formula; space group; case; method; result
AgCuF6; P312; [11-20], [1-100] shear strain component = +2.4%; DFT-PBEsol; "largest spin moment on one atom 0.620 μB; energy relative to the unstrained cell 0.545 meV/atom; shear stress 0.607 GPa"
Sr2CdSb2; Cmc2_1; -1% uniaxial strain parallel to [001]; PET-MAD-S 1.6 (machine-learned potential); volume 33.6 Å³ per atom